{"formula": "Hf₃PbC", "sg": "No. 63", "xc": "PBEsol", "lowest optical phonon at the zone centre (negative if imaginary) [cm⁻¹]": 71.12}